Formula, Symmetry, System, Method, Remark, Relative energy E_rel (reference: Cm ordering) [meV/atom]
triclinic Pt₂SeTe₃, "P1̄, no. 2", -, rev-vdW-DF2, -, 0.708
Nb4As3P, P1, P1 order with 50% unlike pairs, DFT-PBEsol, -, 5.174
triclinic Sn₂Sb₂Te₅, "P1̄, no. 2", -, DFT-PBE, doubtful: it includes the strain energy of another functional's geometry, 1.709
orthorhombic GaAl₂P₃ (gallium aluminum phosphide), "Cmc2₁, no. 36", "Cmc21 ordering, 33% unlike pairs", GFN1-xTB (tight binding), -, 5.997
monoclinic HfTaC₂ (hafnium tantalum carbide), "C2/m, no. 12", C2/m-type ordering, rSCAN, doubtful: it includes the strain energy of another functional's geometry, 3.424
monoclinic Pt₃Se₂Te₄, "C2/m, no. 12", "C2/m ordering, 50% unlike pairs", DFT (LDA), doubtful: it includes the strain energy of another functional's geometry, 5.719
monoclinic HfNbN₂ (hafnium niobium nitride), "C2/m, no. 12", R3̄m-type ordering, r²SCAN+rVV10, doubtful: it includes the strain energy of another functional's geometry, -7.272
tetragonal Sn₅Ge₃O₈, "P4mm, no. 99", "P4mm ordering, 33% unlike pairs", vdW-DF-cx, doubtful: it includes the strain energy of another functional's geometry, -1.401
triclinic SnGeSi₆, "P1, no. 1", "P1 ordering, 67% unlike pairs", DFT-PBE, -, -0.785
triclinic PbSiGe₂, "P1, no. 1", "P1 ordering, 58% unlike pairs", revTPSS, doubtful: it includes the strain energy of another functional's geometry, 21.07
monoclinic VCd₂AsO₇, "C2/m, no. 12", "C2/m ordering, 100% unlike pairs", PBEsol+U, doubtful: it includes the strain energy of another functional's geometry, 0.287
monoclinic Ga₃P₂As, "Cc, no. 9", -, DFT-PBEsol, -, -2.606